Calculated properties

DFT-r2SCAN run on D1a WNi₄(121) slab, non-spin-polarized finished: surface energy σ = 2.6 J/m2
PET-MAD, on structures that it relaxed and DFT didn't run on CsCl-type RuSi (space group Pm-3m), (110) surface (remark: on (110), with the saddle 0.37 eV below the gas) finished: energy barrier for dissociating gaseous H₂ on the surface from a machine learning force field (MLFF), with structures optimised by the same model = 0.00 eV
r²SCAN+rVV10 run on FeRhSb₆(201̄) slab (space group C2/m) finished: surface energy σ = 1.1 J/m2
DFT-HSE06 run on Ba2Sc2O5 (space group C2/m) finished: theoretical smallest valence-to-conduction band separation at the same k-point = 5.43 eV
the study of a defect (r²SCAN, against HSE06's band edges) run on MgHgSi₂As₄ (space group I4̄), interstitial argon atom (Arᵢ) finished: energy of formation of the defect with the Fermi energy at the gap centre, in the growth limit that favours it = 3.69 eV, formation energy of the interstitial with the Fermi level at midgap, referenced to the pure element = 3.69 eV
r²SCAN+U run on CaVO₂(101̄4) slab (space group R3̄m), on: cation finished: adsorption energy ΔE_ads of O bound to a surface metal or metalloid ion = -0.69 eV
the study of a defect (r²SCAN+rVV10, against HSE06's band edges) run on Cd₅SeS₄ (space group R3m), copper on the cadmium site (Cu(Cd)) finished: energy of formation of the defect with the Fermi energy at the gap centre, in the growth limit that favours it = 0.45 eV
r²SCAN+rVV10 run on GaGeSe (space group R3̄m) finished: density ρ = 5.09 g cm⁻³, decomposition energy (negative if stable) = 8 meV atom⁻¹, E_coh per atom = 3.70 eV/atom